DFT results

The C_B–C_B center in c-BN (q = -1, S = 1/2, approximately C1 symmetry) was studied in PBEsol on HSE06 geometries (remark: this charge is never the stable one), where its net unpaired spin on all boron atoms combined equals 0.16 electrons, its net unpaired spin on all carbon atoms combined equals 0.46 electrons and its net unpaired spin on all nitrogen atoms combined equals 0.38 electrons.
B on Ga's site next to Mg on Ga's site in wurtzite GaN in P63mc (charge 0, spin 1/2, about C1 symmetry) was studied in HSE, where its net unpaired spin on all boron atoms combined equals 0.00 electrons, its net unpaired spin on all gallium atoms combined equals -0.01 electrons, its net unpaired spin on all magnesium atoms combined equals 0.00 electrons and its net unpaired spin on all nitrogen atoms combined equals 1.01 electrons.
A defect pair of a boron dopant on a carbon site and a vanadium dopant on a silicon site in 4H-SiC (4H polytype, q = -1, S = 1/2, kk configuration on C and Si sites, near-Cs symmetry) was studied in HSE (remark: a mean over unlike nuclei or directions; sensitive to the k-mesh), where its net unpaired spin on all boron atoms combined equals -0.04 electrons, its net unpaired spin on all carbon atoms combined equals -0.03 electrons, its net unpaired spin on all silicon atoms combined equals 0.06 electrons and its net unpaired spin on all vanadium atoms combined equals 1.01 electrons.